* GaInO4Zn in R3m, gallium-site scandium (ScGa), modeled as ordered, uncharged defect: DFT-HSE06 separation between the scandium atom and each of its 3 nearest oxygen atoms 2.00 Å, Sc–O bond-stretching stiffness for each of the 3 O atoms closest to Sc 9.2 eV/Å², interatomic distance r between Sc and its 4th–5th closest O atoms 2.07 Å, k_stretch(Sc–O) for the 4th–5th nearest O 5.2 eV/Å²
* monoclinic HfO2 in P21/c, Sc on Hf's site, charge -1: DFT-PBEsol separation between the scandium atom and each of its 2 nearest oxygen atoms 2.05 Å, Sc–O bond-stretching stiffness for each of the 2 O atoms closest to Sc 4.0 eV/Å², interatomic distance r(Sc–O) to the 3rd closest O atom 2.15 Å, spring constant for stretching between scandium and the 3rd closest oxygen atom 2.1 eV/Å², Sc–O distance (4th nearest O atom) 2.17 Å, Sc–O stretching force constant for the 4th nearest O atom 1.7 eV/Å²